Computed values

- bare a-InGaZnO₄, surface O atom (bonded to 2 Ga; 0.4 Å below the surface's top heavy atom): r²SCAN ΔSCF on r²SCAN+rVV10 geometries (remark: its lab check passed, but had no case like this; one small patch, and a learned potential made the glass) O 1s core-electron binding energy (CEBE) relative to vacuum after calibration to a single measured line 535.70 eV, ΔE_B(O 1s) relative to the substrate line -0.34 eV, initial-state O 1s chemical shift referenced to the substrate signal -0.66 eV, O 1s final-state shift vs. the substrate line 0.32 eV
- TiN(111), with a full layer of O in the places of the next N, and H on one O in three, surface O atom (bonded to H and 3 Ti; donating an H bond to Br; level with the adsorbate-free surface's top heavy atom) beside reacted HBr (split into Br (with no bond to the surface) and H (on O)), coverage 1.08 per nm²: r²SCAN ΔSCF on r²SCAN+rVV10 geometries (remark: its lab check passed, but had no case like this; an idealized termination; other products may be lower) E_B(O 1s) (E_F = 0, calibrated to one experimental line) 531.48 eV
- Ru(0001) (clean surface), O atom (bonded to H and S) of intact adsorbed MeSO3H, surface coverage 0.99 nm⁻²: PBEsol ΔSCF on r²SCAN+rVV10 geometries (remark: its lab check passed, but had no case like this; at best metastable, as a reacted form is lower) E_B(O 1s) (E_F = 0, calibrated to one experimental line) 533.49 eV
- dried a-SiO₂ slab with a free OH coverage of 1.4 nm⁻² and strained Si exposed at the surface, O atom (in C6H15O3Si; bonded to C and Si; accepting an H bond from O) of reacted Si(OEt)4 (split into C6H15O3Si (on O) and C2H5O (on Si)), surface coverage 0.69 nm⁻²: PBEsol ΔSCF on r²SCAN+rVV10 geometries (remark: its lab check passed, but had no case like this; one small patch, and a learned potential made the glass; the surface is metastable, as it has a lower form; other products may be lower) O 1s binding energy (referenced to the vacuum level of the adsorbate-free surface, calibrated to one measured line) 538.25 eV, ΔE_B(O 1s) relative to the substrate line 0.07 eV